DFT results

According to PBE, Na5MgSiAs (space group P-6m2) has a formation energy from the elements of -0.22 eV/atom.
According to an independent-particle absorption spectrum (r²SCAN, shifted to HSE06's gap), LiLuOF₂ (space group P2₁/c) (gap: HSE06, wavelength: 589, thickness: 500) has a calculated absorption onset relative to the band gap of 0.39 eV, a variation of the optical absorption onset with polarisation of 1.28 eV, an absorption coefficient at 589 nm of 0.00 per μm, a theoretical maximum solar cell efficiency for a film 500 nm thick of 0.0 %, a 589 nm refractive index of 1.67 and an optical birefringence at 589 nm of 0.045.
At the r²SCAN level, TaV₃Ru₂B₄ (space group Amm2) (ISPIN = 1) shows a bulk modulus B_0 of 288 GPa.
At the r²SCAN+rVV10 level, Tl₂HgSb₂Te₅ (space group R3m) shows a density of 7.65 g/cm^3, a ΔE vs. competing phases of 30 meV/atom and an E_coh per atom of 2.55 eV/atom.
According to mBJ, LiY₂CuSe₄ (space group R3m) has a calculated mBJ band gap indirectness (E_dir − E_g) of 0.67 eV.
According to r²SCAN, Lu₆TeO₁₂ (space group R3̄) has a formation energy from the elements of -3.37 eV/atom.
At the r²SCAN+rVV10 level, Cs₂MgSnTe₄ (space group I4̄2m) shows a net spin moment of 0.00 μB per atom.
According to r²SCAN, ferrielectric CuInP₂S₆ has a formation energy from the elements of -0.45 eV/atom.